sX-LDA run on Zn3Se2Te (space group P3m1) finished: CBM effective mass = 0.13 mₑ
r2SCAN-L run on trigonal YSc4GaN6 (space group P-3m1, trigonal) finished: CBM effective mass = 0.32 mₑ
r2SCAN+D3(BJ) run on HfAs2O6F2 (space group P-3m1) finished: CBM effective mass = 0.53 mₑ
SCAN run on cubic LiTaOsGe (space group F-43m, cubic) finished: CBM effective mass = 0.36 mₑ
PBEsol+D3 run on Li2GeI4 (space group C2/m) finished: CBM effective mass = 0.28 mₑ
HSE06 run on tetragonal Ca3BiBrCl2 (space group P4/mmm, tetragonal) finished: CBM effective mass = 0.41 mₑ
PBEsol run on rhombohedral YInCu2O4 (space group R-3m, rhombohedral), 1/1 SL finished: CBM effective mass = 0.49 mₑ
TASK run on hexagonal RbAlPH (space group P6_3mc, hexagonal) finished: CBM effective mass = 0.39 mₑ
LDA run on hexagonal ordered In0.25Al0.75S (space group P6_3mc, hexagonal) finished: CBM effective mass = 0.54 mₑ
PBEsol run on rhombohedral FrBiCl6 (space group R-3, rhombohedral) (remark: doubtful) finished: CBM effective mass = 1.03 mₑ
SCAN+rVV10 run on orthorhombic ordered Al1.5Ga0.5CO (space group Fmm2, orthorhombic) finished: CBM effective mass = 0.28 mₑ
N12 run on orthorhombic ordered Cs0.5Rb1.5Te0.25Se0.75 (space group Fmm2, orthorhombic) finished: CBM effective mass = 0.32 mₑ
r2SCAN run on triclinic ordered NaIn0.5Al0.5Se1.5S0.5 (space group P1, triclinic) finished: CBM effective mass = 0.28 mₑ
PBEsol run on trigonal ordered Mg0.125Zn0.875S (space group P3m1, trigonal) finished: CBM effective mass = 0.18 mₑ
optPBE-vdW run on triclinic ordered Si0.5Ge0.5Se2O6 (space group P-1, triclinic) (remark: doubtful) finished: CBM effective mass = 1.36 mₑ
LDA run on orthorhombic ordered Ga0.5Al0.5Sb (space group Pmc2_1, orthorhombic) (remark: doubtful) finished: CBM effective mass = 0.22 mₑ
PBEsol run on tetragonal Sr2CdO3 (space group I4/mmm, tetragonal) finished: CBM effective mass = 0.31 mₑ
PBEsol run on MgCd2F6 (space group P-31m) finished: CBM effective mass = 0.47 mₑ
r2SCAN+rVV10 run on Au3VSe4 (space group P-43m) finished: CBM effective mass = 1.76 mₑ
rVV10 run on monoclinic AgGaP2Se4S2 (space group C2, monoclinic) finished: CBM effective mass = 0.19 mₑ
LDA run on Rb2LiIrI6 (space group P-3m1) finished: CBM effective mass = 0.76 mₑ
PBEsol run on orthorhombic Li2MgBr2Cl2 (space group Cmmm, orthorhombic) finished: CBM effective mass = 0.33 mₑ
r2SCAN run on orthorhombic Tl2PdClBr3 (space group Amm2, orthorhombic) finished: CBM effective mass = 0.75 mₑ
PBEsol run on rhombohedral CsScSTe (space group R3m, rhombohedral) finished: CBM effective mass = 0.50 mₑ